Rh(C2H4)2 adsorbed on Al/Rh-terminated RhAl(110) precovered with 11.9 Al per nm², 1.01 nm² cell by rev-vdW-DF2 => shortest bond from adsorbate Rh to surface Al 2.44 Å, longest Rh-C bond length within the adsorbate 2.29 Å, C-C bond length within the adsorbate 1.39 Å